Computed values

Within PBEsol, In$_{3}$Ga$_{2}$As$_{2}$Sb$_{3}$ (R3m) is found to have a lowest zone-centre optic mode frequency (negative when imaginary) of 27.32 cm-1, a Tr(κ$_{L}$)/3 at 300 K of 10.53 W/(m·K), a phonon thermal conductivity κ$_{ph}$ in the plane normal to c at 300 K of 11.46 W/(m·K) and a mean phonon thermal conductivity κ$_{ph}$ at 300 K, excluding phonon-isotope scattering of 10.59 W/(m·K).